formula, space group, case, method, result
Cu6AlBi, Pmm2, -, PET-OMat-S (machine-learned potential), lowest zone-centre optic mode frequency (negative when imaginary) 63.72 cm^-1
GeSSe, -, two-dimensional crystal, GGA-PBE, "average nearest-neighbor distance 2.495 Å; height difference Δz between the highest and lowest atoms 2.907 Å; unit-cell parameter a 3.541 Å; ⟨dNN⟩ (Ge site, 6-fold coordination) 2.509 Å"